Computed values

When SiH2Cl2 adsorbed on bare Si(111), with adatoms and rest atoms (2×2) (coverage 0.65 per nm², intact) is calculated with r2SCAN+rVV10 (remark: at best metastable, as a reacted form is lower in r2SCAN+rVV10), the shortest nonbonded distance from adsorbate Cl to surface Si is 3.87 Å, the largest change in Si-H bond length on adsorption is 0.004 Å and the largest change in Si-Cl bond length on adsorption is 0.003 Å.